First-principles data

Compound	Symmetry	Method	Remark	Result
BaSr3Hf4O12	P4/mmm	r2SCAN	doubtful	directionally averaged hole effective mass (harmonic mean) 1.473 m_e
K2CaSnGeS4	Cm, No. 8	AM05	doubtful	directionally averaged hole effective mass (harmonic mean) 0.495 m_e
ordered Ba0.5Ca0.5HfO3	Imm2, No. 44	HSE06	doubtful	directionally averaged hole effective mass (harmonic mean) 2.145 m_e
SrCa2TeSe2	Cm, No. 8	PBEsol	doubtful: it relaxed to a cell whose proportions differ from the given one's by over 8%	directionally averaged hole effective mass (harmonic mean) 0.369 m_e; Voigt–Reuss–Hill shear modulus 28.84 GPa; Hill-averaged Young's modulus 71.31 GPa; max. Γ phonon freq. (computed cell) 244.4 cm^-1; SrCa2Te3–SrCa2Se3 mixing energy (P-3m1 endmembers as reference) 22.73 meV atom⁻¹; νH 0.236
Na3ScO3	Pm-3m	HSE06	doubtful	directionally averaged hole effective mass (harmonic mean) 0.787 m_e
Mg2BeHg3Te6	P3m1	r2SCAN	-	directionally averaged hole effective mass (harmonic mean) 0.126 m_e
KRbAl2O4	I-4	LDA	-	directionally averaged hole effective mass (harmonic mean) 1.897 m_e
Rb4IBr3F4	Amm2	PBEsol	-	directionally averaged hole effective mass (harmonic mean) 1.873 m_e; Voigt–Reuss–Hill shear modulus 7.57 GPa; Hill-averaged Young's modulus 20.25 GPa; max. Γ phonon freq. (computed cell) 288.7 cm^-1; RbBrF–RbIF mixing energy (I4/mmm endmembers as reference) -3.499 meV atom⁻¹; νH 0.337
ordered Sc0.4In0.2Al0.4N	R-3m, No. 166	PBEsol	-	directionally averaged hole effective mass (harmonic mean) 0.609 m_e; Voigt–Reuss–Hill shear modulus 148.6 GPa; Hill-averaged Young's modulus 364.2 GPa; elastic stiffness coefficient c11 434.1 GPa; elastic stiffness coefficient c12 128.3 GPa
ordered ZnSn0.5Si0.5Sb0.5P1.5	P1, No. 1	PBEsol	-	directionally averaged hole effective mass (harmonic mean) 0.177 m_e; Voigt–Reuss–Hill shear modulus 39.84 GPa; Hill-averaged Young's modulus 100.8 GPa; max. Γ phonon freq. (computed cell) 446.0 cm^-1; Zn2SnSiP4–Zn2SnSiSb4 mixing energy (I-4 endmembers as reference) 34.04 meV atom⁻¹; νH 0.266
SrAgRhH6	F-43m, No. 216	LMBJ	-	directionally averaged hole effective mass (harmonic mean) 1.579 m_e
Sc2NbVO7	Cm, No. 8	r2SCAN	doubtful	directionally averaged hole effective mass (harmonic mean) 2.941 m_e
RbSrCaO6I	R3, No. 146	TASK	doubtful	directionally averaged hole effective mass (harmonic mean) 3.672 m_e
Li2ReBr6	R-3, No. 148	PBEsol	not the ground state; doubtful	directionally averaged hole effective mass (harmonic mean) 1.971 m_e
ordered Cs1.5K0.5AuP	Pm, No. 6	r2SCAN	-	directionally averaged hole effective mass (harmonic mean) 1.292 m_e
ordered HfS2Br0.5Cl1.5	P1, No. 1	LDA	-	directionally averaged hole effective mass (harmonic mean) 2.113 m_e
ordered Ba0.75Ca0.25Se	P4/mmm, No. 123	r2SCAN	-	directionally averaged hole effective mass (harmonic mean) 0.530 m_e
ordered In0.125Ga0.375Al0.5P	R3m, No. 160	TASK	-	directionally averaged hole effective mass (harmonic mean) 0.424 m_e
ordered In0.5Al0.5S0.5Te0.25Se0.25	Pm, No. 6	LDA	-	directionally averaged hole effective mass (harmonic mean) 0.380 m_e
Al2AsPSe8	C2	LDA	doubtful: the gap is so narrow that the bands may be inverted	directionally averaged hole effective mass (harmonic mean) 0.546 m_e
Au2HgGeS2Se2	C2, No. 5	PBEsol	-	directionally averaged hole effective mass (harmonic mean) 0.681 m_e; Voigt–Reuss–Hill shear modulus 8.43 GPa; Hill-averaged Young's modulus 21.84 GPa; νH 0.295; longitudinal wave velocity of the polycrystalline aggregate 1.946 km/s
NaAuBaTeSe	P2, No. 3	optPBE-vdW	-	directionally averaged hole effective mass (harmonic mean) 0.761 m_e; Voigt–Reuss–Hill shear modulus 8.33 GPa; Hill-averaged Young's modulus 22.56 GPa; max. Γ phonon freq. (computed cell) 207.5 cm^-1; NaAuBaSe2–NaAuBaTe2 mixing energy (P2/c endmembers as reference) 7.049 meV atom⁻¹; νH 0.354
Li5Br4F	R-3m	LAK	-	directionally averaged hole effective mass (harmonic mean) 1.156 m_e
ordered Mg0.5Cd0.5S0.75Se0.25	R3m, No. 160	PBEsol	-	directionally averaged hole effective mass (harmonic mean) 0.410 m_e; Voigt–Reuss–Hill shear modulus 16.87 GPa; Hill-averaged Young's modulus 46.00 GPa; elastic stiffness coefficient c11 85.22 GPa; elastic stiffness coefficient c12 45.09 GPa